Calculated properties

[PBE0-D3(BJ)/SMD//B3LYP-D4] wet-etch reaction in which aqueous F⁻ breaks the Si-Si bond of silicon modeled as a SiH(SiH3)2-SiH3 cluster, no extra explicit H2O, [etchant] = 1 M, associative mechanism (remark: this method missed its lab check; rough, as its top isn't a saddle; with so few waters the barrier may be far off): ΔG‡ at 25 °C (maximum rise in G from the reactants or any prior minimum) = 73.2 kJ mol⁻¹, log10 of the pseudo-first-order Eyring rate constant per bond in s⁻¹ at 25 °C and 1 mol/L etchant = 0.0
[r2SCAN on r2SCAN+rVV10 geometries] bare Cu2O(111), O atom (bonded to H and C; donating an H bond to O) of intact adsorbed acetic acid, coverage 0.81 per nm² (remark: another termination may be more stable; the surface is metastable, as it has a lower form; includes a rearrangement of the slab; less sure, as electrons probably drifted into a level that the hole pulls down): Bader charge on core-ionised O, counting the hole's positive charge = -0.73 e, adsorbate Bader electron gain in the core-hole state (overstates charge transfer) = 0.25
[PBEsol on HSE06 geometries] ordered Hf0.5Zr0.5O2 (space group Pc, #7), substitutional La impurity at the Hf site next to a substitutional W impurity at the Hf site, polar orthorhombic phase, Hf and Zr in alternate (001) planes, charge -1, spin 1, about C1 symmetry, nucleus: O with 1 W at 2.07 Å, 1 Hf at 2.14 Å and 1 Zr at 2.15 Å, 2.07 Å from the atom with the most spin (remark: the sign means little, as η is near 1): ¹⁷O quadrupolar coupling constant CQ = 2.44 MHz
[r2SCAN+rVV10//rev-vdW-DF2] solid La(C9H15O2)3(bipy) (C9H15O2 has SMILES CC(C)C(=O)C=C([O-])C(C)C), molecular crystal, P-1 symmetry, primitive-cell Z = 4, hypothetical structure with the Er analogue as template (remark: the same calculation in rev-vdW-DF2 missed its lab check on differences between like compounds): sublimation energy at 0 K without ZPE = 205.9 kJ mol⁻¹, heat of sublimation at 298 K (approximated as static energy − 2RT) = 200.9 kJ mol⁻¹
[ωB97M-V//ωB97X-D3(BJ)] gaseous MnCpI: ground-state spin degeneracy 2S+1 = 6
[DD-r2SCAN] Si, Si interstitial, net magnetization 0 μB (q = 0), 1 μB (q = -1) (remark: such values missed their lab check): vertical electron photoionization energy of the defect in charge state -1 = 0.17 eV, photon energy of vertical emission on hole capture at charge -1, if radiative = 0.98 eV, Franck-Condon photoionization energy for hole release from charge 0 = 1.10 eV
[r2SCAN + T-matrix and Boltzmann transport] rutile GeO2 (space group P42/mnm, #136), interstitial H, q = +1, defect density 1×10²⁰ cm⁻³, without phonon-carrier scattering (remark: this method missed its lab check on dopants that give free carriers; the defect's scattering is probably a little low): phonon thermal conductivity normal to the c-axis at 300 K = 41.0 W/m·K, lattice thermal conductivity along the c axis at 300 K = 65.2 W/m·K
[HSE06] oxygen vacancy with an added hydrogen atom near the interface of amorphous Al2O3 deposited on β-Ga2O3(-201), d_int = 3.1 Å (in a-Al2O3, from interface #1) (remark: one site in one model; a lower structure may be missing; not checked against measurements): binding energy (positive if bound) relative to a free H atom (Fermi level at the CBM of β-Ga2O3) = 2.91 eV
[r²SCAN] W (space group Im-3m, #229), ordered alloy with zirconium at a site fraction x = 1/16 on the tungsten sublattice, W15Zr (Pm-3m), neutral cell, [100] uniaxial tension with lateral and shear stresses relaxed (remark: not checked against measurements; earlier instabilities weren't tested): theoretical tensile strength, taken at the first true-stress peak = 30.9 GPa, critical engineering strain εc at peak tensile stress = 15 %, solute-induced relative change in the host's ideal strength in tension = -4.4 %
[HSE06] m-HfO2, substitutional In impurity at the Hf site next to a substitutional Ti impurity at the Hf site, charge 0, spin 1/2, about C1 symmetry, nucleus: Hf with 7 O at 2.03 to 2.24 Å, 3.94 Å from the atom with the most spin (remark: a lower, rearranged state exists): ∫(ρ↑ − ρ↓) dV over the atom's Voronoi cell = -0.001 electrons, d-projected spin magnetization within the atom's PAW sphere = -0.001 electrons
[binary-encounter-Bethe (BEB) theory on Hartree-Fock orbitals with an ωB97M-V threshold] gaseous SbHCl2, name: dichlorohydridoantimony (remark: this method missed its lab check): peak total electron-impact ionisation cross-section = 10.8 Å²
[harmonic transition-state theory on r2SCAN+rVV10//rev-vdW-DF2] reaction Ir(hfac)(CO)2* → Ir(hfac)(CO)* + CO* on Ir(111) precovered with 4.3 C2H5 per nm², 1.61 nm² cell, hfac: hexafluoroacetylacetonate (remark: the same calculation in rev-vdW-DF2 missed its lab check on clean surfaces' barriers; any barrier to entering the layer is left out; may be too fast, as any rise to the separated fragments isn't counted): common logarithm of the reaction probability per surface collision from the gas phase at 300 °C, layer blocking not included = 0.0
[r²SCAN] Bi2O2Se (space group I4/mmm, #139), brittle cleavage parallel to the (101) crystallographic plane, anti-ThCr2Si2-type structure, cut between atomic planes 1.10 Å apart, with Bi outermost on both sides: cleavage stress σ at an opening of 0.15 Å (unrelaxed) = 5.32 GPa, cleavage stress σ at an opening of 0.3 Å (unrelaxed) = 8.43 GPa, cleavage stress σ at an opening of 0.45 Å (unrelaxed) = 9.93 GPa, cleavage stress σ at an opening of 0.6 Å (unrelaxed) = 10.3 GPa, cleavage stress σ at an opening of 0.8 Å (unrelaxed) = 9.87 GPa, cleavage stress σ at an opening of 1.05 Å (unrelaxed) = 8.52 GPa
[PBEsol ΔSCF on r2SCAN+rVV10 geometries] fluorinated wurtzite ZnO(10-10), with 11.9 F per nm², surface Zn atom (bonded to O and 2 F, and to F of the adsorbate; 1.2 Å below the adsorbate-free surface's top heavy atom) beside intact adsorbed MoF6, coverage 0.75 per nm² (remark: its lab check passed, but had no case like this; the surface is metastable, as it has a lower form; partly dissociated, with a bond stretched by over 18%; at best metastable, as a reacted form is lower; a bond of the surface opens): Zn 2p3/2 CLS relative to the substrate component = 0.37 eV
[r²SCAN] Pd diffusion along the Σ11 (113)[1-10] symmetric tilt grain boundary in fcc Cu (remark: this method missed its lab check): segregation energy, E_seg, with respect to the most stable bulk site in Cu (negative for attraction) = -0.13 eV
[B3LYP-D4/C-PCM with no outer waters] [Au(C2H7NO)(OH)]⁰(aq), linear, singlet, ligand bound by 1 amine N, protonated at alcohol O; ligand, in any protonation state: ethanolamine: highest harmonic vibrational frequency = 3800 1/cm
[RPBE on rescaled PBEsol geometries] TiN (space group Fm-3m, #225), (243)-oriented surface, bulk-terminated steps on Ti-terminated (111) terraces, most stable edge termination in PBEsol at chemical potentials midway between the elemental limits, lowest-coordinated atom Ti (CN = 3), N excess of 1 per step period versus bulk plus terraces (remark: not checked against measurements): vacuum work function = 3.83 eV; vs experimental value: TiN (Fm-3m): work function 3.74 eV (approximate value)
[LC-ωPBE-D3(BJ)/SMD//B3LYP-D4 with no outer waters] reduction of [VOF5]²⁻ by e⁻ and H⁺ to [VF5(OH)]²⁻ in water (remark: the same calculation in ωB97M-V/SMD missed its lab check; the method's mean absolute error on like measurements is 0.44 V): standard potential E° vs. SHE = 1.05 V
[rev-vdW-DF2] the reaction Ti(N(CH3)2)2(Cp)* → Ti(N(CH3)2)(Cp)* + N(CH3)2* on Si/Ti-terminated C54-TiSi2(131) (axes a < b < c) (remark: this method puts whole depositions too far uphill): ΔE of reaction with adsorbates at infinite separation = -0.53 eV
[r²SCAN] an extra F atom in amorphous Hf41Si11N48, mean over cells, most stable site half filled in equilibrium with ideal F2 gas (remark: not checked against measurements; a most stable site has a host atom moved to another place, and a lower one may have been missed; a learned potential made the glass): log₁₀ P (gas pressure P in bar) at 25 °C = -174.4, log₁₀ P (gas pressure P in bar) at 100 °C = -137.7, log₁₀ P (gas pressure P in bar) at 400 °C = -72.8
[r2SCAN+rVV10//rev-vdW-DF2] reaction Rh(EtCp)* + H* → Rh* + EtCpH* on Rh(100), EtCpH: 1-ethylcyclopentadiene (remark: this method puts whole depositions too far uphill): ΔE of reaction with adsorbates at infinite separation = 0.51 eV
[r2SCAN+rVV10//rev-vdW-DF2] decomposition of surface-bound CH3OH to surface-bound CH3O and H on Mo(110) with 5.3 coadsorbed Cl atoms per nm², slab cell with a surface area of 1.12 nm² (remark: the same calculation in rev-vdW-DF2 missed its lab check on clean surfaces' barriers; the layer rearranges into a higher form than its reference, and a lower one may exist; any barrier to entering the layer is left out): ETS relative to the gas-phase reactant = -0.30 eV
[transition-state theory on HSE06-D3(BJ)//r2SCAN+rVV10] a-Si3N4 surface at coverages of 4.3 nm⁻² for NH2 and 4.3 nm⁻² for NH, etch step (*N)Si(OH)3 + H2O(g) + H2O(g) → *NH + H2O(g) + Si(OH)4(g) (H2O breaking the last Si-N back bond, with a second H2O as the proton's relay; once the site has reacted with 2 H2O), at the Si atom initially coordinated to three O at 1.63, 1.64 and 1.64 Å and one N at 1.71 Å, breaking the 1.71 Å bond, 1.16 nm² supercell (remark: r2SCAN+rVV10 missed its lab check on barriers; its edge-sharing tetrahedra may be unusually reactive; one patch of a glass that a learned potential made; one site of one small amorphous model; the surface is metastable, as it has a lower form): log10 k (k in s⁻¹, reaction from the adsorbed state, 25 °C) = -18.3, log10 k (k in s⁻¹, reaction from the adsorbed state, 250 °C) = -5.7, log10 k (k in s⁻¹, reaction from the adsorbed state, 600 °C) = 0.9
[r²SCAN] a-InGaZnO (In:Ga:Zn = 1:2:1), O atom (neighbours Ga at 1.84 Å (which has 4 O), Zn at 1.91 Å (4 O), In at 2.15 Å (5 O)), quenched structure 6, no defects (remark: not checked against measurements; a learned potential made the glass): O 1s BE shift (initial state only) vs. mean O BE of the defect-free film = 0.06 eV
[harmonic transition-state theory on rev-vdW-DF2] reaction SiIOCH3* → SiOCH3* + I* on Si-terminated ZrSi2(021) (axes c < a < b) (remark: this method missed its lab check on barriers): base-10 logarithm of the forward reaction rate constant in s⁻¹ at 200 °C = 10.6, base-10 logarithm of the forward reaction rate constant in s⁻¹ at 300 °C = 11.0, base-10 logarithm of the forward reaction rate constant in s⁻¹ at 400 °C = 11.2, common logarithm of the rate constant of the back reaction in s⁻¹ per site, at 300 °C and unit coverages = 2.7
[PBEsol on HSE06 geometries] m-ZrO2, substitutional Cl impurity at the O site next to a substitutional Ge impurity at the Zr site, charge 0, spin 1/2, on the O site with 3 Zr at a mean 2.09 Å, about C1 symmetry, nucleus: Ge with 4 O at 1.82 to 2.16 Å and 1 Cl at 2.43 Å, part of the defect and with the most spin (remark: this charge is never the stable one; the isotropic part lacks core polarization): a_iso(⁷³Ge) = -997 MHz, anisotropic ⁷³Ge hyperfine coupling constant b (A∥ = a + 2b) = -9.17 MHz
[ωB97M-V/C-PCM//B3LYP-D4] Si–Si bond rupture in aqueous medium with HF as the etching species (silicon represented by the cluster SiH(SiH3)2–SiH3), 4 additional explicit waters, etchant concentration 1 mol/L, direct mechanism with no adduct formation, alternative to the lowest-energy path located (remark: this method missed its lab check): ΔG‡ at 25 °C (maximum rise in G from the reactants or any prior minimum) = 133.7 kJ mol⁻¹
[r²SCAN] Pd on Zr's site in amorphous Zr41Si11N48, mean over sites (remark: a learned potential made the glass): Bader effective charge of Pd, positive for electron loss = -0.22 e, Bader volume of Pd = 19.9 Å³, local moment on the Pd atom = 0 Bohr magnetons, nearest-neighbour distance from Pd = 2.18 Å
[transition-state theory on r2SCAN+rVV10] clean Ge(001)-2×1, reaction SbH3(g) → SbH2* + H* (dissociative adsorption; SbH2 goes to the Ge atom and H to the Sn atom) at the two atoms of one dimer (bare Ge and bare Sn), 2.56 nm² cell (remark: this method missed its lab check on barriers; a barrierless path may exist; a lower path may exist): log10 r (r in s⁻¹ per free site), from the gas phase at 1 Torr and 300 °C = 2.8, log10 r (r in s⁻¹ per free site), from the gas phase at 1 Torr and 400 °C = 2.7, log10 r (r in s⁻¹ per free site), from the gas phase at 1 Torr and 500 °C = 2.7, log10 of the surface reaction rate constant in s⁻¹, starting from the adsorbed state, at 300 °C = 6.2, log10 of the surface reaction rate constant in s⁻¹, starting from the adsorbed state, at 400 °C = 7.1, log10 of the surface reaction rate constant in s⁻¹, starting from the adsorbed state, at 500 °C = 7.8
[optB86b-vdW on r2SCAN geometries] AlRh (space group Pm-3m, #221), Sb diffusion by exchange with a vacancy, occupying the Al lattice site, associated with a missing Al atom (remark: not checked against measurements; an upper bound; activation energies built on it missed their lab check): migration barrier in all three dimensions = 2.08 eV, highest saddle-point energy for solute jumps, relative to the most stable solute–vacancy pair = 2.03 eV
[r²SCAN] phosphorus substituted on an Mo site at the coincidence interface of tetragonal MoSi2(110) with titanium(0001), one solute atom per 0.71 nm², with Ti strained 2.8% and 2.5% to fit a 4:9 surface-cell match at 0.1° rotation (remark: not checked against measurements; an idealized interface, with no sites tried inside the Ti; the conductor would break within itself first): free-surface segregation energy from a substitutional site in bulk MoSi2 (negative if bound), solute on the MoSi2 fracture surface = -4.43 eV
[HSE06 ΔSCF on r2SCAN+rVV10 geometries] dried a-SiO2 with strained, exposed Si atoms and 1.4 free OH groups per nm², surface Si atom (bonded to 4 O, and to N of the adsorbate; 1.4 Å below the adsorbate-free surface's top heavy atom) beside intact adsorbed SiH(NMe2)3, 0.69 nm⁻² coverage (remark: its lab check passed, but had no case like this; one small patch, and a learned potential made the glass; the surface is metastable, as it has a lower form; at best metastable, as a reacted form is lower): Si 2p3/2 binding energy (referenced to the vacuum level of the adsorbate-free surface, calibrated to one measured line) = 109.21 eV, Si 2p3/2 CLS relative to the substrate component = 0.36 eV